Simulation summary

| formula | symmetry | method | formation enthalpy [eV per atom] |
|---|---|---|---|
| Cl6 Cs2 Hg1 Ni1 | Fm$\bar{3}$m, cubic | r2SCAN+rVV10 | -1.56 |